Calculated properties

## Ga4Al3P2As5 in Cm, neutral As vacancy (site 5 of 5), 42-atom cell
DFT-HSE06 results
mean outward relaxation of the nearest neighbours around the defect: -0.184 angstrom
largest atomic shift in the host crystal: 0.447 angstrom

## triclinic As6Ga7InP2 in #1, neutral gallium-on-phosphorus antisite defect (site 2 of 2), 32 atoms per supercell
DFT-r2SCAN results
mean outward relaxation of the nearest neighbours around the defect: 0.061 angstrom
largest atomic shift in the host crystal: 0.078 angstrom

## tetragonal Mo6TaV in #123, neutral vanadium-on-molybdenum antisite defect (site 1 of 3), 32 atoms per supercell
DFT-r2SCAN results
mean outward relaxation of the nearest neighbours around the defect: -0.010 angstrom
largest atomic shift in the host crystal: 0.016 angstrom

## tetragonal As2Zn in #98, neutral arsenic-on-zinc antisite defect, 24 atoms per supercell
DFT-r2SCAN results
mean outward relaxation of the nearest neighbours around the defect: 0.128 angstrom
largest atomic shift in the host crystal: 0.141 angstrom